Calculated properties

Formula, Space group, Case, experimental value, Functional, Remark, Result
Ir3NiSi4, Pm, -, -, SevenNet-0 (machine-learned potential), -, formation energy -0.7 eV per atom
sphalerite ZnTe, -, -, electronic permittivity = 7.28 (sphalerite), PBE, doubtful, mean electronic dielectric constant ε∞ 9.014
In3Ga2AlP6, C222, on the lattice of In3Ga2AlAs6, -, PBEsol, -, bulk modulus B0 44 GPa
AlCu, Pm-3m, started as P4/mmm, AlCu (C2/m): formation enthalpy = -9.5 kcal/mol (298 K), r²SCAN, doubtful: it includes the strain energy of another functional's geometry, formation energy -0.2 eV per atom
TiO2, P6222, -4.5% biaxial strain in the (11-20) plane, -, GFN1-xTB (tight binding), -, strain energy per atom 16.79 meV/atom; ⟨σ∥⟩ (tension positive) -3.388 GPa
BaSnHf2O6, Pmm2, -, -, MACE-MPA-0 (machine-learned potential), -, atomic volume 15 Å³/atom
In2Ga2Se3Te, P3m1, -, -, SevenNet-0+D3(BJ) (machine-learned potential), -, bulk modulus B0 28 GPa
CsRbZrCl6, F-43m, -0.8% uniaxial strain along [110], -, PBE, doubtful, orientationally averaged effective hole mass (harmonic average) 2.148 m₀
TaCo6Ge6, P6/mmm, -, -, r²SCAN, -, density of states within about 0.4 eV of the Fermi energy 0.585 states/eV per atom
B11 TiAg, P4/nmm, -0.8% biaxial strain in the (110) plane, -, EAM (force field), -, strain energy per atom 0.547 meV/atom; ⟨σ∥⟩ (tension positive) -0.608 GPa
Zn3SiO5, P4/nmm, -, -, HSE06@PBE, -, calculated minimum direct energy gap 3.435 eV
CrFeNiZn, P4mm, -, -, PBEsol, -, formation energy 0.3 eV per atom
CaTiO3, P4mm, -, CaTiO3 (perovskite): band gap = 3.5 eV (approximate value), GW (G₀W₀@PBE), -, calculated energy gap 4.0 eV
Au7Cu3, C2, +3% biaxial strain in the (100) plane, -, EAM (force field), -, atomic volume 15 Å³/atom
TaWMoN3, R3, -, -, SevenNet-0 (machine-learned potential), -, atomic volume 11 Å³/atom
BiPb2SbO6, P4/mmm, at 4 GPa, -, MACE-MPA-0 (machine-learned potential), -, atomic volume 15 Å³/atom
cinnabar-type HgTe, -, "-2.25% uniaxial strain along [1-100], other dimensions held", -, PBEsol, -, average distance from each atom to its closest neighbor 2.743 Å; d_min(Hg–first shell) 2.741 Å; longest Hg–neighbour distance in the first coordination sphere 3.088 Å
WMoN2, Pmm2, -0.75% uniaxial strain along [100], -, r²SCAN+SOC, -, calculated energy gap 0.0 eV
Ta3NbC4, P4/mmm, -, -, WC, -, density of states within about 0.2 eV of the Fermi energy 0.337 states/eV per atom
Be2NiAgAl2, Pm, at 12 GPa, -, PBE, -, density of states within about 0.4 eV of the Fermi energy 0.295 states/eV per atom
InSb, Immm, -, "InSb (zincblende, F-43m): bulk modulus = 45.6 GPa (ultrasonic)", PET-OMat-S (machine-learned potential), -, bulk modulus B0 46 GPa
quartz-type BPO4, P3121, -, "density = 3.069 g/cm³ (quartz type, X-ray density), a = 4.47, c = 9.926 Å (quartz type, single crystal, rotating crystal and Weissenberg)", PBE, -, D_calc 2.927 g/cm³; average distance from each atom to its closest neighbor 1.483 Å; lattice constant a 4.547 Å; unit cell dimension c 10.06 Å; mean distance between the boron site and the 4 closest atoms 1.473 Å
KLaZr2O6, I-42m, -, -, r²SCAN, -, electron effective mass m* 3.86 m₀
CdHgCo4O8, F-43m, -, -, PBEsol, doubtful: it includes the strain energy of another functional's geometry, formation energy -1.0 eV per atom